r²SCAN run on monoclinic Na2FeO2(OH) (space group No. 9) finished: net spin moment = 0.00 μ_B/atom